Simulation summary

hydroxylated α-cristobalite SiO₂(101) with 4.9 single silanols per nm², reaction O-Sn(NMe2)3* + OH → O-Sn(NMe2)2(OH)* + NMe2 (ligand's substitution by a radical; following O-H* + Sn(NMe2)4 → O-Sn(NMe2)3* + HNMe2; the grafted Sn is bonded to one O of the surface), 1.63 nm² surface cell by r²SCAN+rVV10 -> length of the newly formed Sn-O bond in the product 1.96 Å